Simulation summary

| Formula | Symmetry | Functional | Computed smallest valence-to-conduction band gap at the same k-point [eV] |
|---|---|---|---|
| Cd₃HgZn₂Se₆ | P3m1 | HSE06@PBE | 0.924 |